r²SCAN run on wurtzite GaN, B_Ga-Al_Ga, charge +1, Cs symmetry, local vibrational mode: the 5th highest of 10 found about its light atoms, in a phonon gap (remark: further local modes may be missing) finished: tilt of the defect Al atom's oscillation direction away from the c-axis = 42 °